First-principles data

## Rb₅CuP₂ (rubidium copper phosphide) (#194)
r2SCAN+rVV10 results
electron effective mass m*: 0.30 m_e

## PuMnBe₂H₈ (plutonium manganese beryllium hydride) (#162)
DFT-r2SCAN results
shortest Mn–H distance: 1.61 Å
shortest Be–H distance: 1.70 Å
shortest Pu–H distance: 2.33 Å